{"compound": "AgBi4F13", "space_group": "No. 82", "system": "n-type carriers", "method": "HSE06 + SOC", "remark": "The electrons are so heavy that they may hop rather than move in bands, which the calculation assumes", "maximum S²σ/τ at 300 K [×10¹⁰ W/(m K² s)]": 11, "maximum S²σ/τ at 600 K [×10¹⁰ W/(m K² s)]": 14, "maximum S²σ/τ at 900 K [×10¹⁰ W/(m K² s)]": 16}
{"compound": "Cu2CdSiSe2S2", "space_group": "No. 5", "system": "holes", "method": "r2SCAN + SOC", "remark": "The undoped crystal's own electrons and holes change the coefficient by 10 μV/K or more up to 10¹⁸ per cm³ at 900 K, and the second set's often at heavier doping and lower temperature too. Those values hang on the gap, and on giving electrons and holes the same relaxation time. r2SCAN usually makes a gap too narrow. HSE06 gives these bands a gap of 1.85 eV", "maximum S²σ/τ at 300 K [×10¹⁰ W/(m K² s)]": 24, "maximum S²σ/τ at 600 K [×10¹⁰ W/(m K² s)]": 60, "maximum S²σ/τ at 900 K [×10¹⁰ W/(m K² s)]": 79}